Simulation summary

Formula; Space group; Method; Result
La2AsSe; P4/mmm; SevenNet-0 (machine-learned potential); "G_VRH 24.47 GPa; E_Hill 65.68 GPa; elastic stiffness coefficient c11 99.95 GPa; elastic stiffness coefficient c12 71.89 GPa; elastic stiffness coefficient c13 34.35 GPa; elastic stiffness coefficient c33 143.1 GPa"
LiFeZr2O6; R3; DFT (PBEsol); "G_VRH 56.11 GPa; E_Hill 147.8 GPa; elastic stiffness coefficient c11 245.8 GPa; elastic stiffness coefficient c12 121.3 GPa; elastic stiffness coefficient c13 72.06 GPa; elastic stiffness coefficient c33 203.9 GPa"
tetragonal ScPt2Cu; No. 139; PET-MAD-S 1.6 (machine-learned potential); "G_VRH 62.20 GPa; E_Hill 163.9 GPa; elastic stiffness coefficient c11 201.6 GPa; elastic stiffness coefficient c12 115.7 GPa; elastic stiffness coefficient c13 128.0 GPa; elastic stiffness coefficient c33 201.8 GPa"
KInSe; Cmcm; DFT (r2SCAN); "G_VRH 14.40 GPa; E_Hill 36.69 GPa; Poisson's ratio (Hill) 0.274; aggregate compressional wave velocity V_P 3.368 km/s; polycrystalline shear wave velocity 1.878 km/s"
tetragonal LuAg2GaS4; No. 82; MACE-MPA-0 (machine-learned potential); "G_VRH 12.58 GPa; E_Hill 34.79 GPa; elastic stiffness coefficient c11 57.08 GPa; elastic stiffness coefficient c12 45.87 GPa; elastic stiffness coefficient c13 43.95 GPa; elastic stiffness coefficient c33 62.18 GPa"
Hg4SSe3; P-4m2; PET-MAD-S 1.6 (machine-learned potential); "G_VRH 12.43 GPa; E_Hill 34.31 GPa; elastic stiffness coefficient c11 69.00 GPa; elastic stiffness coefficient c12 30.17 GPa; elastic stiffness coefficient c13 43.98 GPa; elastic stiffness coefficient c33 55.49 GPa"
CsNaLi2Sn2S4; Cm; MACE-MPA-0 (machine-learned potential); "G_VRH 4.24 GPa; E_Hill 11.59 GPa; Poisson's ratio (Hill) 0.366; aggregate compressional wave velocity V_P 2.563 km/s; polycrystalline shear wave velocity 1.179 km/s; Debye temperature Θ_D from the average sound velocity 128.6 K"
monoclinic MgCdZn3SSe4; No. 8; CAM-B3LYP; "G_VRH 27.18 GPa; E_Hill 71.01 GPa; maximum zone-centre vibrational frequency of the computational cell 317.6 1/cm; Poisson's ratio (Hill) 0.306; aggregate compressional wave velocity V_P 4.564 km/s; polycrystalline shear wave velocity 2.412 km/s"